First-principles data

1. BaSr3Au4Sn4 (C2/m): r2SCAN (remark: doubtful: it includes the strain energy of another functional's geometry) formation energy from the elements -0.7 eV per atom
2. Mo₂ReS₅Te (Cm, No. 8): r²SCAN+D3(BJ) density of electronic states g(E) within roughly 0.2 eV on either side of the Fermi level 0.380 states/eV per atom
3. MoNiB2 (P21/m), (010) surface, 9.1 Å film: mBEEF (remark: doubtful: it includes the strain energy of another functional's geometry) surface energy 3.2 J/m2
4. Sc₃Rh₄Zn (R-3m, No. 166), Hf replacing Sc (HfSc) (14-fold site), 1 in every 12 substituted: PBEsol ΔE_sub -0.1 eV
5. Al₄GaN₃As₂ (P1, No. 1): r2SCAN (remark: doubtful) orientationally averaged effective hole mass (harmonic average) 1.494 mₑ
6. anorpiment (As₂S₃), Sb replacing S (SbS) (site 5 of 6), 1 in every 24 substituted: r²SCAN+D3(BJ) ΔE_sub 1.5 eV
7. Ba₂Ag₂AsSb (P-6m2, No. 187), (11-20) face, thickness t = 7.0 Å: HISS calculated bandgap energy 0.8 eV
8. RhNi₄CuAl₆ (Amm2, No. 38), neutral Ni-on-Al antisite defect (NiAl) (next to 6 Al, 6 Ni and 2 Rh), 24-atom supercell: r2SCAN density of electronic states g(E) within roughly 0.4 eV on either side of the Fermi level 0.443 states/eV per atom
9. Zr₇Te (Fm-3m, No. 225), neutral H interstitial (Hᵢ), 32-atom supercell: HSE06 density of electronic states g(E) within roughly 0.4 eV on either side of the Fermi level 0.910 states/eV per atom
10. La₃Bi₂S (P-3m1, No. 164): SCAN+rVV10 (remark: doubtful: it includes the strain energy of another functional's geometry) formation energy from the elements -1.6 eV per atom
11. Y₃Ag₈, film with its surfaces parallel to the (001) planes, slab thickness ca. 11 Å, Miller indices {210} referred to the underlying cubic lattice: HSE06 calculated bandgap energy 0.0 eV
12. CeNiSb₂ (P4/nmm, No. 129), (101) face, thickness t = 11.8 Å: HSE06 work function φ 4.5 eV